{"compound": "CuAlS2 (copper aluminum disulfide)", "space_group": "Pna21", "method": "PBEsol, with HSE06's band energies", "acoustic phonons' share of the electrons' resistance, to the nearest 5% [%]": 5, "momentum relaxation time of electrons [fs]": 100, "electron mobility from full matrix elements, along the best axis [cm²/(V s)]": 790, "size of the Seebeck coefficient with 10¹⁸ electrons per cm³, by that model [μV/K]": 260, "electrons' density-of-states mass on HSE06's bands [mₑ]": 0.24, "weighted electron mobility, the mobility times the density-of-states mass to the power 3/2 [cm²/(V s)]": 83}
{"compound": "CdI2-type germanium disulfide", "system": "carriers: electrons", "method": "PBEsol, with HSE06's band energies", "acoustic phonons' share of the electrons' resistance, to the nearest 5% [%]": 15, "electrons' density-of-states mass on HSE06's bands [mₑ]": 1.39}
{"compound": "Cu2GaAlSe4", "space_group": "I-4", "system": "carriers: electrons", "method": "PBEsol, with HSE06's band energies", "acoustic phonons' share of the electrons' resistance, to the nearest 5% [%]": 0.00, "electrons' density-of-states mass on HSE06's bands [mₑ]": 0.15}
{"compound": "Hf2CO2", "space_group": "P-3m1", "system": "carriers: both", "method": "PBEsol, with HSE06's band energies", "acoustic phonons' share of the electrons' resistance, to the nearest 5% [%]": 10, "electrons' density-of-states mass on HSE06's bands [mₑ]": 0.88, "hole mobility from full matrix elements, along the best axis [cm²/(V s)]": 110, "hole mobility in the basal plane, where the crystal is tetragonal, trigonal or hexagonal [cm²/(V s)]": 110, "hole mobility along c, where the crystal is tetragonal, trigonal or hexagonal [cm²/(V s)]": 12, "weighted hole mobility, the mobility times the density-of-states mass to the power 3/2 [cm²/(V s)]": 230}
{"compound": "CsNdSb4O12", "space_group": "P-31m", "system": "carriers: electrons", "method": "PBEsol, with HSE06's band energies", "acoustic phonons' share of the electrons' resistance, to the nearest 5% [%]": 0.00, "electrons' density-of-states mass on HSE06's bands [mₑ]": 0.47}
{"compound": "InGa3N4", "space_group": "I-42m", "system": "carriers: electrons", "method": "PBEsol, with HSE06's band energies", "acoustic phonons' share of the electrons' resistance, to the nearest 5% [%]": 10, "electrons' density-of-states mass on HSE06's bands [mₑ]": 0.16}
{"compound": "InAl3O6", "space_group": "R3", "system": "carriers: electrons", "method": "PBEsol, with HSE06's band energies", "acoustic phonons' share of the electrons' resistance, to the nearest 5% [%]": 10, "electrons' density-of-states mass on HSE06's bands [mₑ]": 0.38}
{"compound": "Cu2InGaO4", "space_group": "P-3m1", "method": "PBEsol, with HSE06's band energies", "acoustic phonons' share of the electrons' resistance, to the nearest 5% [%]": 5, "momentum relaxation time of electrons [fs]": 49, "electron mobility from full matrix elements, along the best axis [cm²/(V s)]": 200, "size of the Seebeck coefficient with 10¹⁸ electrons per cm³, by that model [μV/K]": 340, "electrons' density-of-states mass on HSE06's bands [mₑ]": 0.45, "electron mobility in the basal plane, where the crystal is tetragonal, trigonal or hexagonal [cm²/(V s)]": 180}
{"compound": "TmBiO3", "space_group": "R-3", "system": "carriers: electrons", "method": "PBEsol, with HSE06's band energies", "acoustic phonons' share of the electrons' resistance, to the nearest 5% [%]": 5, "electrons' density-of-states mass on HSE06's bands [mₑ]": 0.85}
{"compound": "InSbSe3", "space_group": "Pnma", "method": "PBEsol, with HSE06's band energies", "acoustic phonons' share of the electrons' resistance, to the nearest 5% [%]": 5, "momentum relaxation time of electrons [fs]": 20, "electron mobility from full matrix elements, along the best axis [cm²/(V s)]": 180, "size of the Seebeck coefficient with 10¹⁸ electrons per cm³, by that model [μV/K]": 430, "electrons' density-of-states mass on HSE06's bands [mₑ]": 0.74, "weighted electron mobility, the mobility times the density-of-states mass to the power 3/2 [cm²/(V s)]": 62}
{"compound": "CuBe2BS4", "space_group": "I-4", "system": "carriers: electrons", "method": "PBEsol, with HSE06's band energies", "acoustic phonons' share of the electrons' resistance, to the nearest 5% [%]": 20, "electrons' density-of-states mass on HSE06's bands [mₑ]": 0.73}
{"compound": "RbPrCdS3", "space_group": "P63mc", "system": "carriers: electrons", "method": "PBEsol, with HSE06's band energies", "acoustic phonons' share of the electrons' resistance, to the nearest 5% [%]": 0.00, "electrons' density-of-states mass on HSE06's bands [mₑ]": 0.29}